With GW (G0W0@PBEsol), we obtain for orthorhombic SiSe2 a computed smallest direct gap of 3.377 eV.